DFT results

Within r2SCAN meta-GGA, V3Mn3Sn2 (Pm, No. 6) (at 5 GPa) (remark: doubtful) is found to have an electronic density of states near the Fermi level (within about 0.2 eV) of 0.663 states/eV per atom, a near-EF spin polarization of 11.75 % and a highest spin magnetic moment among all atomic sites of 2.662 μ_B.